Calculated properties

TASK run on C40 CrSi2 finished: excess of the minimum direct energy gap over Eg (DFT, TASK functional) = 0.24 eV